First-principles data

crystal & space group & system & theory & ħω_p (Drude) [eV] \\
\hline
CaMgSi4 & Immm & - & r2SCAN, from the optical spectrum & 5.66 \\
orthorhombic Zr$_2$MgN$_3$ & #62 & - & r2SCAN, from the optical spectrum & 4.72 \\
Na2BaCd4 & I4/mmm & - & r2SCAN, from the optical spectrum & 3.58 \\
rhombohedral Sc$_4$Ca$_3$O$_8$ & #166 & - & r2SCAN, from the optical spectrum & 3.61 \\
rhombohedral TaCdTl$_2$S$_2$ & #160 & - & r2SCAN+rVV10, from the optical spectrum & 5.49 \\
monoclinic TaHg$_4$Bi$_2$O$_3$F$_7$ & #7 & wavelength: 633, thickness: 10 & r2SCAN+rVV10, from the optical spectrum & 3.72 \\
rhombohedral W$_4$Ti & #166 & - & r2SCAN, from the optical spectrum & 5.30 \\
trigonal BSb$_3$N & #150 & - & r2SCAN, from the optical spectrum & 2.71 \\